DFT results

crystal; symmetry; method; remark; result
SnNa₂Br₄; Cmmm; DFT (r2SCAN); without LO-TO splitting; ω_max(Γ) 182 cm-1
CdPbSrO₂Br₂; Cm; DFT-PBEsol; without LO-TO splitting; ω_max(Γ) 514 cm-1
Sc₂MgTe₄; R-3m; BEEF-vdW; -; B0 18 GPa
SnZn₂AuCa; I4mm; MACE-MPA-0 (machine-learned potential); -; B0 53 GPa
Hf₅Sc; P-62m; TM; -; volume 22.1 Å³/atom
Ta₃NaK₂O₉; P-3m1; DFT (r2SCAN); doubtful; orientationally averaged effective hole mass (harmonic average) 1.517 m_e
HgNaKTe₂; I-4m2; DFT-PBEsol; -; ΔEf -0.65 eV per atom
In₆P₃AsSb₂; P3m1; hybrid DFT (HSE06); -; ΔEf -0.25 eV per atom